Computed values

formula, symmetry, system, theory, computed smallest direct gap [eV]
Tl2MgFCl3, Immm, -, HISS, 3.857
Ag2CdSe2SiTe2, Fmm2, "(001) plane strained biaxially by +2%, remaining dimensions unchanged", r²SCAN, 0.439
AsOS2Y3, C2/m, -, HSE, 0.328
Cu2Se3Si, Cc, biaxially strained by +1.5% in the (100) plane, PBEsol+D3(BJ), 0.222